r²SCAN ΔSCF on r²SCAN+rVV10 geometries gives an In atom (bonded to 3 Cl) of intact adsorbed InCl3 on clean (100) surface of TiN (coverage 0.86 per nm²) (remark: not checked against measurements; partly dissociated, with a bond stretched by over 18%; a charge-transfer final state, so the main line may lie higher) a shift in In 3d5/2 core ionisation energy (binding energy plus adsorbate-free surface work function) relative to indium attached to 3 Cl in InCl3 gas of -5.36 eV and a final-state (FS) term of the In 3d5/2 CLS (ref. In bound to 3 Cl in InCl3 gas, adsorbate-free surface WF added) of -1.77 eV.
r²SCAN ΔSCF on r²SCAN+rVV10 geometries predicts that an In atom (bonded to 3 Cl, and to 3 Cu of the surface) of intact adsorbed InCl3 on clean Cu(111) (coverage 1.14 per nm²) (remark: not checked against measurements; at best metastable, as a reacted form is lower) has a shift in In 3d5/2 core ionisation energy (binding energy plus adsorbate-free surface work function) relative to indium attached to 3 Cl in InCl3 gas of -4.09 eV, an indium 3d5/2 chemical shift (initial-state part, relative to indium bonded to 3 Cl in InCl3 vapour, after adding the work function of the surface without adsorbates) of -0.95 eV and a final-state (FS) term of the In 3d5/2 CLS (ref. In bound to 3 Cl in InCl3 gas, adsorbate-free surface WF added) of -3.14 eV.